{"compound": "tetragonal ordered Sc0.75Ga0.25N", "space_group": "I4/mmm, tetragonal", "system": "(100) face, thickness t = 4.5 Å", "method": "GGA-PBE", "surface energy [J/m2]": 0.9}
{"compound": "ScCrFeCoO6", "space_group": "R3", "method": "HSE", "net spin moment [Bohr magnetons per atom]": 0.8}
{"compound": "monoclinic MnCrP2S6", "space_group": "C2, monoclinic", "system": "two-dimensional crystal, 1L", "method": "rev-vdW-DF2", "net spin moment [Bohr magnetons per atom]": 0.7}
{"compound": "trigonal PbTiS2Se2", "space_group": "P3m1, trigonal", "system": "vanadium atom occupying a Pb lattice site, substituted fraction x = 1/4", "method": "LDA", "remark": "doubtful: it includes the strain energy of another functional's geometry", "substitutional energy [eV]": -3.1}